Crystal; Case; Theory; Remark; Result
clean NiAl(110); "surface Al atom (bonded to 6 Ni and 4 Al, and to O of the adsorbate; 0.1 Å above the adsorbate-free surface's top heavy atom; one of 4 alike) beside reacted O2 (split into 2 × O (on Al and Ni)), θ = 1.08 nm⁻²"; RPBE ΔSCF on r2SCAN+rVV10 geometries; "its lab check passed, but had no case like this; its calibration, in a metal, may not carry over; other products may be lower"; Al 2p3/2 BE (vs. EF, one-point calibration to experiment) 72.75 eV
bare α-Al2O3(0001); "surface Al atom (bonded to H and 3 O; 0.6 Å above the adsorbate-free surface's top heavy atom; one of 2 alike) beside reacted SiH2 (split into Si (on O) and 2 × H (on Al)), coverage 0.73 per nm²"; r2SCAN ΔSCF on r2SCAN+rVV10 geometries; "its lab check passed, but had no case like this; its calibration, in a metal, may not carry over; other products may be lower"; Al 2p3/2 core-electron binding energy (CEBE) from the adsorbate-free substrate's vacuum level on a scale anchored to one measured line 77.79 eV
α-SiO2(0001) (quartz) with 9.7 geminal Si–OH groups per nm²; Al atom (bonded to 3 C, and to O of the surface) of intact adsorbed AlEt3, θ = 0.70 nm⁻²; r2SCAN ΔSCF on r2SCAN+rVV10 geometries; "its lab check passed, but had no case like this; its calibration, in a metal, may not carry over"; Al 2p3/2 core-electron binding energy (CEBE) from the adsorbate-free substrate's vacuum level on a scale anchored to one measured line 77.67 eV
clean RuAl(110); "surface Al atom (bonded to 6 Ru and 2 Al, and to O of the adsorbate; 0.2 Å above the adsorbate-free surface's top heavy atom) beside reacted AlMe2(OiPr) (split into C4H10AlO (on Al and Ru) and CH3 (on Ru)), θ = 1.00 nm⁻²"; RPBE ΔSCF on r2SCAN+rVV10 geometries; "its lab check passed, but had no case like this; its calibration, in a metal, may not carry over; other products may be lower"; Al 2p3/2 BE (vs. EF, one-point calibration to experiment) 72.40 eV
clean AlN(10-10); "Al atom (in AlCl2; bonded to 2 Cl, and to 2 N and Al of the surface) of reacted AlCl3 (split into AlCl2 (on Al and N) and Cl (on Al)), θ = 1.08 nm⁻²"; PBEsol ΔSCF on r2SCAN+rVV10 geometries; "its lab check passed, but had no case like this; its calibration, in a metal, may not carry over; other products may be lower"; Al 2p3/2 core-electron binding energy (CEBE) from the adsorbate-free substrate's vacuum level on a scale anchored to one measured line 79.68 eV
bare C54-TiSi2(001); Al atom (bonded to 3 C, and to Si and 2 Ti of the surface) of intact adsorbed AlMe3, coverage 0.64 per nm²; RPBE ΔSCF on r2SCAN+rVV10 geometries; "its lab check passed, but had no case like this; the thin slab distorts; the surface is metastable, as it has a lower form; its calibration, in a metal, may not carry over; a bond of the surface opens"; Al 2p3/2 BE (vs. EF, one-point calibration to experiment) 73.48 eV
bare Al(111); "surface Al atom (bonded to 9 Al, and to Mo of the adsorbate; 0.1 Å above the adsorbate-free surface's top heavy atom; one of 3 alike) beside the adsorbed product of the step Mo(CO)6 → Mo(CO)5* + CO*, coverage 0.91 per nm²"; RPBE ΔSCF on r2SCAN+rVV10 geometries; "its lab check passed, but had no case like this; the product may have lower forms"; "Al 2p3/2 BE (vs. EF, one-point calibration to experiment) 72.79 eV; Al 2p3/2 core-level shift with respect to the substrate line 0.15 eV"
Si(100)-(2×1) with every dimer capped by one OH and one H, the OH groups aligned on one side of the row; Al atom (bonded to 3 Cl, and to O of the surface) of intact adsorbed AlCl3, θ = 0.85 nm⁻²; HSE06 ΔSCF on r2SCAN+rVV10 geometries; "its lab check passed, but had no case like this; its calibration, in a metal, may not carry over"; Al 2p3/2 core-electron binding energy (CEBE) from the adsorbate-free substrate's vacuum level on a scale anchored to one measured line 79.64 eV
gaseous aluminium trifluoride (AlF3); Al atom (bonded to 3 F), isolated molecule; PBEsol ΔSCF on r2SCAN+rVV10 geometries; "its lab check passed, but lacked some of these elements; its calibration, in a metal, may not carry over"; Al 2p3/2 binding energy (referenced to the vacuum level, calibrated to one measured line) 83.37 eV
adsorbate-free β-Si3N4(0001); Al atom (bonded to 3 C, and to N of the surface) of intact adsorbed AlMe3, θ = 0.67 nm⁻²; PBEsol ΔSCF on r2SCAN+rVV10 geometries; "its lab check passed, but had no case like this; the surface is metastable, as it has a lower form; its calibration, in a metal, may not carry over; at best metastable, as a reacted form is lower"; Al 2p3/2 core-electron binding energy (CEBE) from the adsorbate-free substrate's vacuum level on a scale anchored to one measured line 80.79 eV
amorphous InGaZnO4 with 6.9 OH per nm²; Al atom (bonded to 3 C, and to O of the surface) of intact adsorbed AlEt3, coverage 0.86 per nm²; r2SCAN ΔSCF on r2SCAN+rVV10 geometries; "its lab check passed, but had no case like this; one small patch, and a learned potential made the glass; the surface is metastable, as it has a lower form; its calibration, in a metal, may not carry over; at best metastable, as a reacted form is lower"; Al 2p3/2 core-electron binding energy (CEBE) from the adsorbate-free substrate's vacuum level on a scale anchored to one measured line 76.76 eV